According to PBEsol, diffusion of the interstitial N along the coincidence interface of RuAl(110) with O-terminated α-quartz SiO2(0001) (10:6 surface unit cells, twist angle 0°, in-plane strain in SiO₂ of 1.1% and -1%) (remark: the same calculation in r2SCAN missed its lab check; an idealized interface; not relaxed in its magnetic state; the interface was relaxed in a higher electronic state) has a segregation energy relative to the same defect in bulk RuAl (negative = favourable) of -1.38 eV.
At the r2SCAN level, diffusion of the Al self-interstitial along the coincidence interface of RuAl(110) with Si-terminated 3C-SiC(111) (13:20 surface unit cells, twist angle 16.1°, in-plane strain in SiC of 0.8% and -1.3%) (remark: this method missed its lab check; an idealized interface; the defect's lowest form includes an antisite, and might come apart) shows a segregation energy relative to the same defect in bulk RuAl (negative = favourable) of -3.20 eV.
According to r2SCAN, diffusion of the Ru vacancy along the coincidence interface of RuAl(110) with N-terminated TiN(111) (13:21 surface unit cells, twist angle 11.3°, in-plane strain in TiN of 1.7% and -1.2%) (remark: this method missed its lab check; an idealized interface) has a segregation energy relative to the same defect in bulk RuAl (negative = favourable) of -2.06 eV.